DFT results

According to r2SCAN+rVV10, rhombohedral CsIn4Ni3 (R-3m, rhombohedral) has a volume of 23.0 Å³ per atom.
According to r²SCAN, beta-MoSi2 (P6222) (no spin) has a formation energy of -0.44 eV per atom. When MoSi2 (tetragonal, I4/mmm) is measured, the formation enthalpy is -131.8 kJ/mol (298 K).
At the HSE06 level, tetragonal Cu4EuO8Sr (I-4m2, tetragonal) shows a density of 5.60 g/cm³ and an energy above competing phases of 59 meV/atom.
At the r²SCAN level, Ge2O7Sm2 pyrochlore shows a bulk modulus of 209 GPa.
At the r2SCAN+U level, monoclinic As6CoO24Zr4 (Pc, monoclinic) shows a shear modulus of 34 GPa and a Young's modulus of 79 GPa.
At the r²SCAN level, cubic Be13Ra (Fm-3c, cubic) (face: (1 0 0)) shows a mean surface energy of the equilibrium shape of 1.12 J/m², a share of the equilibrium shape on its main form of face of 79 %, a flatness of the equilibrium shape of 1, an elongation of the equilibrium shape of 1, a sphericity of the equilibrium shape of 0.88 and a formation energy of a 5 nm particle of 0.228 eV per atom.
According to HSEsol, triclinic Cs12Sn3Te12Ti (P1, triclinic) has a calculated least direct gap of 1.97 eV, a calculated band gap with spin-orbit coupling of 1.86 eV, a density of 4.61 g/cm³ and an energy above competing phases of 9 meV/atom.
At the RPBE level, the (11-20) surface of NdMo6As2S6 (R-3) shows an adsorption energy of H by RPBE of -0.16 eV.
According to rev-vdW-DF2, monoclinic As3Cs3GeLi2 (C2/m, monoclinic) has a net magnetic moment of 0.00 μB per atom.
At the HSE06 level, trigonal LaO12RbSi2Te2 (P312, trigonal) shows a calculated least direct gap of 5.52 eV.
At the HSE06 level, monoclinic In2La4Se7 (P2_1/m, monoclinic) shows a calculated band gap of 1.47 eV.
At the r²SCAN level, YNiSb2 (P4/nmm) shows a volume of 22.3 Å³ per atom.
According to r²SCAN, β-B4O7Sn has a shear modulus of 126 GPa and a Young's modulus of 293 GPa.
At the r²SCAN level, cubic CoGa4Ir3 (Im-3m, cubic) (remark: the magnetic order is undecided) shows a largest atomic moment of 1.24 μB, a magnetisation of 0.07 T, a size of the spin polarisation at Fermi level of 30 % and a lead of parallel spins over the best other order of 2 meV per magnetic atom.
At the HSE06 level, orthorhombic Al2HfO5 (Cmcm, orthorhombic) shows a calculated band gap of 6.82 eV.
At the r2SCAN+rVV10 level, Cs6ZnAs2Te (R-3m) shows a formation energy of -0.79 eV per atom.
At the r²SCAN level, tetragonal Ag2AuTi (P4/nmm, tetragonal) shows a bulk modulus of 125 GPa.
At the r²SCAN level, trigonal C6Ga2Zr9 (P-3m1, trigonal) shows a volume of 15.7 Å³ per atom.
At the r²SCAN level, a (110)-oriented surface of orthorhombic Ag2AlHf2ScSe8 (P222_1, orthorhombic) shows a surface energy of 0.41 J/m².
According to r2SCAN+rVV10, orthorhombic Sc2Se4Sn (Pnma, orthorhombic) has a density of 5.14 g/cm³, an energy above competing phases of 33 meV/atom and a cohesive energy of 4.76 eV/atom.
According to the study of doping limits (r2SCAN, against HSE06's band edges), Zn2PBr (Pna21) has a p-type doping limit above the valence-band top of 0.74 eV, a n-type doping limit below the conduction-band bottom of 0.95 eV and a lower doping limit of 0.74 eV.
At the r²SCAN level, monoclinic LaO7Sr2V2 (C2/m, monoclinic) shows a formation energy of -3.17 eV per atom.
According to r²SCAN, a (210)-oriented surface of monoclinic BNTi3 (P2_1/m, monoclinic) has a work function of 3.96 eV.
According to r²SCAN, a (411)-oriented surface of orthorhombic O2P6Sr11 (Ibam, orthorhombic) has an ionization potential of 2.42 eV.